Simulation summary

Compound, Space group, Case, Method, Remark, Result
HT-clinoenstatite MgO₃Si, -, +1% strain applied along the [100] axis, DFT (PBE), -, "total energy per atom referenced to zero strain 0.398 meV atom⁻¹; uniaxial stress (+ tensile, − compressive) 1.299 GPa"
Nb3AsP2, C2, "+1.6% biaxial strain in the (001) plane, other dimensions held", PET-OMAD-S (machine-learned potential), -, total energy per atom referenced to zero strain 10.18 meV atom⁻¹; half-trace of the in-plane stress tensor (compression negative) 6.079 GPa
SrZrZn4Sb4, P2/m, -1.5% biaxial strain in the (001) plane, PET-OMat-S (machine-learned potential), -, total energy per atom referenced to zero strain 1.391 meV atom⁻¹; half-trace of the in-plane stress tensor (compression negative) -0.580 GPa
Ge₁₅Si, Pm, -4.5% strain applied along the [010] axis, Tersoff (force field), -, "total energy per atom referenced to zero strain 20.20 meV atom⁻¹; uniaxial stress (+ tensile, − compressive) -6.210 GPa"
MgO₅Zn₄, R3m, under biaxial strain of -1.5% in the (0001) plane, DFT (PBE), -, total energy per atom referenced to zero strain 4.828 meV atom⁻¹; half-trace of the in-plane stress tensor (compression negative) -3.621 GPa
Hf₂MgO₅, Cmcm, under biaxial strain of -0.5% in the (010) plane, DFT (PBEsol), -, total energy per atom referenced to zero strain 0.653 meV atom⁻¹; half-trace of the in-plane stress tensor (compression negative) -1.373 GPa
Pb₅STe₄, I4/mmm, applied [001]–[100] shear of +3.38%, GFN1-xTB (tight binding), -, total energy per atom referenced to zero strain 1.334 meV atom⁻¹; shearing stress (τ) 0.433 GPa
CCr₂Fe₂, P4/mmm, -1% strain applied along the [001] axis, DFT (PBE), doubtful, "total energy per atom referenced to zero strain 2.038 meV atom⁻¹; uniaxial stress (+ tensile, − compressive) -5.760 GPa"
InNi₂O₆Sb, R3, under biaxial strain of -3% in the (0001) plane, PET-OMat-S+D3(BJ) (machine-learned potential), -, total energy per atom referenced to zero strain 20.07 meV atom⁻¹; half-trace of the in-plane stress tensor (compression negative) -9.747 GPa
AlCu₃, Pmmn, under biaxial strain of +1% in the (010) plane, PET-OMat-S (machine-learned potential), -, total energy per atom referenced to zero strain 1.574 meV atom⁻¹; half-trace of the in-plane stress tensor (compression negative) 2.113 GPa
Al₂GaInP₄, Pm, "+1.5% [010] uniaxial strain, lateral dimensions fixed", GFN1-xTB (tight binding), -, "total energy per atom referenced to zero strain 1.868 meV atom⁻¹; uniaxial stress (+ tensile, − compressive) 1.727 GPa"
SnSi5, Imm2, -1% biaxial strain in the (001) plane, GFN1-xTB (tight binding), -, total energy per atom referenced to zero strain 1.772 meV atom⁻¹; half-trace of the in-plane stress tensor (compression negative) -1.219 GPa
tetragonal S₂Si, -, under biaxial strain of -0.75% in the (001) plane, PET-OMat-S (machine-learned potential), -, total energy per atom referenced to zero strain 0.170 meV atom⁻¹; half-trace of the in-plane stress tensor (compression negative) -0.156 GPa
Mo₃S₇SeW, P3m1, "-4.5% [11̄00] uniaxial strain, lateral dimensions fixed", PET-MAD-S 1.6+D3(BJ) (machine-learned potential), -, "total energy per atom referenced to zero strain 27.00 meV atom⁻¹; uniaxial stress (+ tensile, − compressive) -11.12 GPa"
t-Te, -, +1.6% strain applied along the [11̄00] axis, PBEsol+D3, -, "total energy per atom referenced to zero strain 0.729 meV atom⁻¹; uniaxial stress (+ tensile, − compressive) 0.590 GPa"
NiPtS₂, Pmmm, "+3% equibiaxial strain in (001), other strain components zero", SevenNet-l3i5 (machine-learned potential), -, total energy per atom referenced to zero strain 20.15 meV atom⁻¹; half-trace of the in-plane stress tensor (compression negative) 5.802 GPa